Task: estimate the r2SCAN result for an In atom (neighbours O at 2.11, 2.12, 2.20 and 2.24 Å; H at 1.78 Å; nearest metal Zn at 3.01 Å; 1.78 Å from the defect) at an O vacancy holding one H (charge -1; as H on metal; the missing O was bonded to 2 In and 1 Zn; nearest metals In at 2.0 Å, In at 2.1 Å, Zn at 2.4 Å, Ga at 2.8 Å and Ga at 2.9 Å) in amorphous InGaZnO4 (remark: not checked against measurements; a learned potential made the glass; metals trap two of the electrons, and in HSE06 such forms are almost never as stable as charge +1; without the cell's charged background, about 0.2 eV higher per unit of positive charge; with the core hole its sign may differ).
Answer: initial-state indium 1s core-electron binding energy minus its mean value in the film without defects 0.36 eV and initial-state In 1s core-level binding energy shift relative to the same atom in the defect-free structure 0.40 eV